Calculated properties

crystal & case & theory & remark & share of the named motion in the band [%] \\
\hline
clean Ru(0001) surface & band of the antisymmetric deformation of CH3 bonded to Si (mixed with the antisymmetric deformation of CH3 bonded to Ru and Si; 2 modes per cell) at the reacting site after the step SiHMe3 → SiMe3* + H*, simulation cell of 1.0 nm² & r2SCAN+rVV10 & the product may have lower forms & 76 \\
amorphous Si3N4 surface terminated with 4.3 NH2 and 4.3 NH groups per nm² & band of the bend of NH bonded to two Si (mixed with the rock of CH3 bonded to N; antisymmetric Si-N stretch of NH bonded to two Si; one mode per cell) at the reacting site after the step N-H* + Hf(NMe2)4 → N-Hf(NMe2)3* + HNMe2, simulation cell of 1.2 nm² & r2SCAN+rVV10 & one small patch, and a learned potential made the glass; the product may have lower forms & 53 \\
hydroxylated m-HfO2(-111) surface (OH coverage: 2.3 nm⁻² terminal, 2.3 nm⁻² bridging) & band of the bend of OH bonded to two Hf (mixed with the antisymmetric Mo-O stretch of O bonded to Hf and Mo; the 3rd highest in wavenumber of 4 such; one mode per cell) at the reacting site before the step O-H* + O-MoO2Cl* → (O)2MoO2* + HCl (earlier: MoO2Cl2 binds at O-H and loses Cl as HCl), simulation cell of 1.3 nm² & r2SCAN+rVV10 & other bonds also changed, which the equation doesn't show & 64 \\
hydroxylated (101) face of α-cristobalite SiO2 with 4.9 OH nm⁻² present as single silanols & band of the twist of CH2 bonded to two C (mixed with the rock of CH2 bonded to C and N; the lower in wavenumber of 2 such; one mode per cell) at the reacting site after the step O-H* + SiMe3(NC4H8) → O-SiMe2(NC4H8)* + CH4, simulation cell of 1.6 nm² & r2SCAN+rVV10 & the product may have lower forms & 34 \\
a-InGaZnO4 with 6.9 surface OH sites per nm² & band of the Ga-O stretch of OH bonded to Ga (mixed with the bend of OH bonded to two Zn; the lower in wavenumber of 2 such; one mode per cell), simulation cell of 1.2 nm² & r2SCAN+rVV10 & one small patch, and a learned potential made the glass & 58 \\